{"compound": "InS", "space_group": "P63/mmc, #194", "system": "freestanding sheet, 1-layer-thick film", "method": "rev-vdW-DF2", "CBM effective mass [m_e]": 0.24}
{"compound": "Ge2HfO8Zr", "space_group": "I-4m2, #119", "method": "DFT (PBE)", "CBM effective mass [m_e]": 0.49}
{"compound": "ordered InSe0.75S0.25", "space_group": "Cm, #8", "method": "PBE+D3(BJ)", "CBM effective mass [m_e]": 0.09}
{"compound": "Cl6CsKSn", "space_group": "F-43m, #216", "method": "DFT (PBE)", "CBM effective mass [m_e]": 0.59}
{"compound": "BiO2ScSe", "space_group": "Cmcm, #63", "method": "r2SCAN meta-GGA", "CBM effective mass [m_e]": 0.56}
{"compound": "AlB2Ga3P6", "space_group": "Pm, #6", "method": "DFT (PBE)", "CBM effective mass [m_e]": 0.49}
{"compound": "AlAs2Ga2Sb", "space_group": "C2, #5", "method": "DFT (PBE)", "CBM effective mass [m_e]": 0.05}
{"compound": "Ga3SSe2", "space_group": "Cm, #8", "method": "DFT-LDA", "CBM effective mass [m_e]": 0.11}
{"compound": "MgSn2GeO4", "space_group": "Pm", "method": "optB88-vdW", "CBM effective mass [m_e]": 0.41}
{"compound": "rhombohedral MoS2", "system": "freestanding sheet, thickness of 2 layers", "method": "non-SCC DFTB+LJ (tight binding)", "CBM effective mass [m_e]": 0.57}
{"compound": "BiF12K2Sb", "space_group": "Cmmm, #65", "method": "DFT-LDA", "CBM effective mass [m_e]": 1.65}
{"compound": "Al3As2GaSb2", "space_group": "Pm, #6", "method": "DFT-LDA", "CBM effective mass [m_e]": 0.08}
{"compound": "AlAs5Ga2In2", "space_group": "P1, #1", "method": "PBE+D3(BJ)", "CBM effective mass [m_e]": 0.03}
{"compound": "Mg3Pb2S3Se3Sn", "space_group": "Cm, #8", "method": "r2SCAN meta-GGA", "remark": "doubtful", "CBM effective mass [m_e]": 0.31}
{"compound": "GaInO3", "space_group": "R3c", "method": "DFT (PBE)", "CBM effective mass [m_e]": 0.16}
{"compound": "Na2H8AsPO10", "space_group": "Pm", "method": "SCAN", "CBM effective mass [m_e]": 0.67}